crystal; symmetry; system; method; κL along a in a single 100 nm grain [W m-1 K-1]; lattice contribution to the thermal conductivity along b within one grain of size 100 nm [W m-1 K-1]; κL along c in a single 100 nm grain [W m-1 K-1]
BaMn2P4O14; #2; 300 K; r2SCAN+U; 2.9; 2.9; 1.6
perovskite MnYO3; -; 600 K; r2SCAN+U; 2.4; 3.3; 2.7
SrZnOTe; P63mc; at 300 K; DFT (r2SCAN); 4.1; 4.1; 1.6
RhNiAsO6; #163; 300 K; r2SCAN+U; 10; 10; 5.4
BaGeOF4; #57; 300 K; DFT (r2SCAN); 1.1; 1.6; 3.3
TaGaMg2N4; #31; 600 K; DFT (r2SCAN); 13; 6.7; 10
CuTbS2; #14; 300 K; DFT (r2SCAN); 1.2; 1.6; 1.4
Li3GdP2; P-3m1; at 300 K; DFT (r2SCAN); 3.2; 3.2; 2.1